First-principles data

crystal & symmetry & method & Nb 4d electron count per atom (filled states) & Nb 4d-band center vs. E$_{F}$ (occupied states) [eV] & Te 5s electron count per atom (filled states) & Te 5s-band center vs. E$_{F}$ (occupied states) [eV] & Te 5p electron count per atom (filled states) & Te 5p-band center vs. E$_{F}$ (occupied states) [eV] \\
\hline
2H-NbTe2 & P63/mmc & r²SCAN+rVV10 & 4.3 & -2.40 & 1.8 & -11.21 & 4.2 & -2.85 \\